compound, symmetry, system, method, remark, result
hexagonal Mg2Ni, P6222, biaxially strained by -1.2% in the (10-10) plane, EAM (force field), -, "energy relative to the unstrained cell 1.334 meV/atom; mean in-plane stress, positive in tension -0.949 GPa"
Pb2ZrTiO6, Pmm2, -1% biaxial strain in the (010) plane, RPBE, doubtful: it includes the strain energy of another functional's geometry, energy relative to the unstrained cell 5.564 meV/atom
Co1 Fe7, C2/m, "uniaxially strained by +3% along [001], zero transverse strain", MACE-MPA-0 (machine-learned potential), -, "energy relative to the unstrained cell 12.20 meV/atom; uniaxial stress, positive in tension 10.64 GPa"
LiZnPS4, I-4, -3% biaxial strain in the (001) plane, LDA, -, "energy relative to the unstrained cell 3.536 meV/atom; mean in-plane stress, positive in tension -0.948 GPa"